Ag$_{2}$Cd (Immm), (110) face, 9.8 Å thick film
functional: vdW-DF-cx
calculated energy band gap: 0.00 eV

TaWMo (Cmmm)
functional: DFT (PBEsol)
average volume per atom: 16.1 Å³ per atom

AlCl3 (C2/m), Zn substituting for Al, under -1.5% of biaxial strain in the (001) plane, 25% Zn
functional: DFT-LDA
cell spin magnetic moment: 0.966 Bohr magnetons
largest local spin magnetic moment μ$_{spin}$: 0.108 Bohr magnetons

BaSrSi4 (P2/m), Ge substituting for Si (site 1 of 2), 1 in 16
functional: SevenNet-0 (machine-learned potential)
energy of substitution: -0.12 eV

alpha-LiBi, (110) face, 11.8 Å thick film
functional: DFT (PBEsol)
surface energy: 0.43 J/m2

W$_{2}$Mo$_{2}$Te$_{3}$SSe$_{4}$ (Pm)
functional: revTPSS
hole eff. mass (directional harmonic avg.): 1.177 m₀

B1 calcia, (001) face, 14.5 Å thick film
functional: MACE-MPA-0 (machine-learned potential)
surface energy: 0.68 J/m2
experiment: CaO (Fm-3m): mean surface energy = 1.37 J/m² (powder, 296 K, surface enthalpy from heat of solution, heat of dissolution)

Zr$_{2}$GaBi (Amm2), (010) face, 5.9 Å thick film
functional: DFT (PBEsol)
density of states N(E) averaged over approximately E$_{F}$ ± 0.2 eV: 1.103 states/eV per atom

ordered Zr$_{0.5}$Ti$_{0.5}$O$_{2}$ (I$\bar{4}$m2), (100) face, 7.8 Å thick film
functional: DFT (PBE)
ionization energy: 6.80 eV

Li$_{2}$TaNbO$_{6}$ (R3), Pb dopant on a Li site (site 1 of 2), 1 of 8 replaced
functional: DFT (PBEsol)
lattice parameter a: 5.283 Å
cell parameter along the c axis: 13.76 Å
average bond length at the dopant site (6 nearest neighbors): 2.501 Å
ΔV$_{atom}$/V$_{atom}$: 5.676 %

LaCuNCl (R3m)
functional: PW91
calculated energy band gap: 2.10 eV

In5As4Sb (I-4m2), (100) surface, 6.6 Å film
functional: DFT (PBEsol)
electron affinity: 4.55 eV

BiSbSe$_{2}$Te, Cl dopant on a Se site (next to 1 Bi and 2 Sb) in a sheet, 1 of 8 replaced
functional: DFT (PBEsol)
lattice parameter a: 4.216 Å
b: 7.242 Å
thickness excluding van der Waals radii: 7.039 Å
average bond length at the dopant site (3 nearest neighbors): 2.904 Å
ΔA$_{atom}$/A$_{atom}$: 3.470 %

MgZn$_{3}$Si$_{4}$O$_{12}$ (C2)
functional: DFT (PBEsol)
remark: doubtful
hole eff. mass (directional harmonic avg.): 3.306 m₀

Te5Se3 (I4/mmm)
functional: rev-vdW-DF2
bulk modulus B: 56 GPa

Ni$_{2}$Ga$_{2}$S$_{4}$BrCl$_{3}$, two-dimensional crystal
functional: DFT (PBEsol)
magnetization M: 0.01 μ_B/atom

GaAl$_{2}$AsSb$_{2}$ (Imm2), (010) face, 6.4 Å thick film
functional: rSCAN
ionization energy: 5.23 eV

Ga6PN5 (P31m)
functional: WC
conduction-band effective mass: 0.13 m₀

AgCuAl6 (Pmmm), Pd substituting for Cu, 1 in 4
functional: vdW-DF
remark: doubtful
density of states N(E) averaged over approximately E$_{F}$ ± 0.4 eV: 0.311 states/eV per atom

HfZrSi$_{2}$O$_{8}$ (I$\bar{4}$m2), neutral Si vacancy defect (site 2 of 2), 36-atom supercell, referenced to the pure elements
functional: PET-OMat-S (machine-learned potential)
defect formation enthalpy ΔH$_{f}$: 14.62 eV

PtNi2Al3 (Cmmm)
functional: DFT (PBEsol)
calculated energy band gap: 0.00 eV

CuInO2 (P3m1), (11-20) surface, 6.9 Å film
functional: DFT (PBEsol)
electron affinity: 4.69 eV

SiGe (Iba2)
functional: GFN1-xTB (tight binding)
average volume per atom: 21.3 Å³ per atom

PbSnTe$_{2}$ (R$\bar{3}$m), (11$\bar{2}$0) face, 6.7 Å thick film
functional: DFT-LDA
average nearest-neighbor distance: 3.065 Å
film thickness (nucleus to nucleus): 4.298 Å
min. internuclear distance: 3.042 Å

Hf$_{4}$S$_{2}$Se$_{3}$Te$_{3}$ (P3m1), Zr dopant on a Hf site (site 3 of 4), 1 of 12 replaced
functional: DFT (PBE)
remark: doubtful: it includes the strain energy of another functional's geometry
energy of substitution: -0.07 eV

Hf$_{3}$ZrNb$_{4}$N$_{8}$ (P$\bar{6}$m2), neutral Hf-on-Nb antisite defect (site 2 of 2), 32-atom supercell, referenced to the pure elements
functional: r2SCAN+SOC
remark: doubtful: it includes the strain energy of another functional's geometry
defect formation enthalpy ΔH$_{f}$: -1.14 eV

CaBi$_{2}$ (Cmcm), (001) face, 4.5 Å thick film
functional: rSCAN
density of states N(E) averaged over approximately E$_{F}$ ± 0.2 eV: 0.791 states/eV per atom

PbBr2 (P63mc), neutral Br-on-Pb antisite, 24-atom cell, Br-rich
functional: DFT-LDA
remark: doubtful: it includes the strain energy of another functional's geometry
defect formation enthalpy ΔH$_{f}$: 0.66 eV

α-cristobalite gallium orthophosphate, (110) face, 4.8 Å thick film
functional: DFT (PBE)
remark: doubtful: it includes the strain energy of another functional's geometry
surface energy: 0.48 J/m2

SiZrO4 (I-4m2), Ta substituting for Zr, under -3.6% of biaxial strain in the (001) plane (on the ordered crystal's own axes), 1 in 5
functional: WC
cell spin magnetic moment: 0.999 Bohr magnetons
largest local spin magnetic moment μ$_{spin}$: 0.417 Bohr magnetons

ReMo2S5Se (Cm)
functional: PBE+D3(BJ)
mean interlayer distance: 6.090 Å

ordered WGe$_{0.5}$Si$_{1.5}$ (Cm), Ga dopant on a Ge site, doped with 25% gallium
functional: r2SCAN meta-GGA
density of states N(E) averaged over approximately E$_{F}$ ± 0.4 eV: 0.191 states/eV per atom